DFT results

When n-type conduction in BaCaO₂ in Pnma is calculated with HSE06 + spin-orbit coupling, the Seebeck coefficient at 900 K and a carrier concentration of 1e+18 cm⁻³ is -609 uV/K, the Seebeck coefficient at 900 K and a carrier concentration of 1e+19 cm⁻³ is -411 uV/K, the Seebeck coefficient at 900 K and a carrier concentration of 1e+20 cm⁻³ is -224 uV/K and the Seebeck coefficient at 900 K and a carrier concentration of 1e+21 cm⁻³ is -96 uV/K.
When MnPtAl in P63/mmc is calculated with r2SCAN meta-GGA, the electric field gradient Vzz at Pt is 22.8 ×10²¹ V/m² and the η of the EFG at Pt is 0.00.
We ran r2SCAN with HSE06 band edges on Nb on W's site in Mg3WO6 in R-3 (site 3a at 0 0 0, in the growth that favours it most) and found that its defect formation energy of the 0 charge state for EF at the valence band edge is 1.78 eV and its defect formation energy of the -1 charge state for EF at the valence band edge is 3.06 eV.
We ran HSE06 + spin-orbit coupling on hole carriers in SiTeZr in P4/nmm and found that its Seebeck coefficient at 600 K and a carrier concentration of 1e+21 cm⁻³ is -5 uV/K.
When Y6AlSe4 in Cmcm is calculated with r2SCAN+rVV10, the electric field gradient Vzz at Al is 1.39 ×10²¹ V/m², the η of the EFG at Al is 0.36, the Al quadrupolar coupling constant CQ (absolute value) is 4.94 MHz and the frequency of the uppermost Al NQR line is 1.45 MHz.
When Sc2Fe5ZnB2 in P4/mbm is calculated with r2SCAN + spin-orbit coupling, the magnetocrystalline anisotropy coefficient is 1.06 MJ/m³, the anisotropy energy E_ani is 0.16 meV per magnetic atom, the μ₀H_K is 3.3 T, the hardness parameter κ is 1.42 and the theoretical maximum energy product is 131 kJ/m³.
We ran r2SCAN + spin-orbit coupling on Ag2ZnMnO4 in P2/m and found that its m_orb(Mn) for M ∥ b is -0.013 μB and its manganese orbital moment m_orb for the [1 0 0.34] spin direction is -0.015 μB.
We ran r2SCAN meta-GGA on La2Y2Ge2N in I4/mmm and found that its formation energy relative to the convex hull is 2 meV atom⁻¹, its atomisation energy per atom is 5.32 eV atom⁻¹, its total density of states (TDOS) at EF is 0.33 per eV per atom and its bare linear specific-heat coefficient γb is 5.39 mJ/(mol K²).